LaRuSi (P4/nmm), -1.5% biaxial strain in the (001) plane by DFT-PBEsol -> lowest optical phonon at the zone centre (negative if imaginary) 99.74 cm⁻¹
YScAl2N4 (P2/m), -1% biaxial strain in the (001) plane by DFT (LDA) -> lowest optical phonon at the zone centre (negative if imaginary) 129.8 cm⁻¹
B₇N₆P (I4̄m2) by PET-OMAD-S (machine-learned potential) -> lowest optical phonon at the zone centre (negative if imaginary) 243.5 cm⁻¹
CdCl2-type NiCl2 (R-3m), -2% biaxial strain in the (0001) plane by r²SCAN+rVV10 -> lowest optical phonon at the zone centre (negative if imaginary) 180.0 cm⁻¹
Ba8As4OH2 (I4/mmm) by MACE-MPA-0 (machine-learned potential) -> lowest optical phonon at the zone centre (negative if imaginary) -105.5 cm⁻¹
intermetallic NbAl (Cmmm) by DFT (r2SCAN) -> lowest optical phonon at the zone centre (negative if imaginary) 185.7 cm⁻¹
vanadium dioxide (I4₁/amd) by MACE-MPA-0 (machine-learned potential) -> lowest optical phonon at the zone centre (negative if imaginary) 88.30 cm⁻¹
CdZr₄GeC₂ (P6̄m2) by PET-MAD-S 1.6 (machine-learned potential) -> lowest optical phonon at the zone centre (negative if imaginary) 60.95 cm⁻¹
Al₂Ga₄NAs₅ (P3m1) by MACE-MPA-0 (machine-learned potential) -> lowest optical phonon at the zone centre (negative if imaginary) 35.26 cm⁻¹
germanium diiodide, 2D sheet by DFT-PBE -> lowest optical phonon at the zone centre (negative if imaginary) 54.46 cm⁻¹
Pt₃Cs₂S₂Se₂ (Fmm2), +1.5% [100] uniaxial strain by SevenNet-l3i5 (machine-learned potential) -> lowest optical phonon at the zone centre (negative if imaginary) 34.82 cm⁻¹
ZrGeN₂ (P4/mmm) by MACE-MPA-0 (machine-learned potential) -> lowest optical phonon at the zone centre (negative if imaginary) -313.4 cm⁻¹
cubic indium phosphide (F4̄3m), -3% [110] uniaxial strain by DFT-PBE -> lowest optical phonon at the zone centre (negative if imaginary) 284.1 cm⁻¹
intermetallic GdScFe₄ (F4̄3m) by SevenNet-0 (machine-learned potential) -> lowest optical phonon at the zone centre (negative if imaginary) 112.8 cm⁻¹
bismuth (P4/nmm), at 3 gigapascals by DFT-PBE -> lowest optical phonon at the zone centre (negative if imaginary) 31.81 cm⁻¹
KNaH2 (P4/mmm), +1.5% shear strain between [110] and [001] by DFT (LDA) -> lowest optical phonon at the zone centre (negative if imaginary) -45.44 cm⁻¹, mean electronic relative permittivity 3.239, long-wavelength refractive index (mean over directions) 1.800
carbon (Fmmm), [010]–[001] shear strain: +4.5% by rVV10 -> lowest optical phonon at the zone centre (negative if imaginary) 861.5 cm⁻¹
Mg2SnSiO6 (R3) by MACE-MPA-0 (machine-learned potential) -> lowest optical phonon at the zone centre (negative if imaginary) 190.2 cm⁻¹
GaAlP2 (P-4m2), +1.5% uniaxial strain along [100] by DFT-PBE -> lowest optical phonon at the zone centre (negative if imaginary) 123.4 cm⁻¹
PtSSe, 2D sheet, +0.8% in-plane biaxial strain by SevenNet-0 (machine-learned potential) -> lowest optical phonon at the zone centre (negative if imaginary) 119.3 cm⁻¹
alpha-quartz silica, +3% strain along the [11̄00] axis, no transverse cell relaxation by CHGNet 0.3.0+D3(BJ) (machine-learned potential) -> lowest optical phonon at the zone centre (negative if imaginary) 107.9 cm⁻¹
wurtzite cadmium telluride (P6₃mc), at 1 gigapascals by Stillinger-Weber (force field) -> lowest optical phonon at the zone centre (negative if imaginary) 53.59 cm⁻¹
titanium monosilicide (Cmmm), +2.25% (001) biaxial strain by RPBE -> lowest optical phonon at the zone centre (negative if imaginary) 120.8 cm⁻¹
yttrium gallium oxide (YGaO₃) (P3m1) by DFT-PBE -> lowest optical phonon at the zone centre (negative if imaginary) 90.23 cm⁻¹